## zinc-blende ZnSe (F-43m), Ge substituting for Zn, 1 in 16
DFT-r2SCAN results
cell parameter a: 5.707 Å
average distance from the dopant site to its 4 nearest neighbors: 2.684 Å
relative variation of the volume per atom: 2.213 %

## AlGa3Se3Te (P3m1, No. 156)
r²SCAN+D3(BJ) results
cell parameter a: 3.836 Å
c-axis length: 32.77 Å

## Ga3In5Se6Te2 (P1, No. 1), lead incorporated on the indium sublattice (site 1 of 5), 1 out of 10
r²SCAN+D3(BJ) results
cell parameter a: 4.030 Å
lattice constant b: 8.765 Å
c-axis length: 13.87 Å
average distance from the dopant site to its 4 nearest neighbors: 2.852 Å
relative variation of the volume per atom: 1.157 %

## Mn7P4 (P-6m2, No. 187)
DFT-r2SCAN results
cell parameter a: 6.963 Å
c-axis length: 3.300 Å
ρ: 6.092 g cm⁻³
nearest-neighbor distance averaged over all atoms: 2.351 Å
avg. distance from P to its 8 NNs: 2.421 Å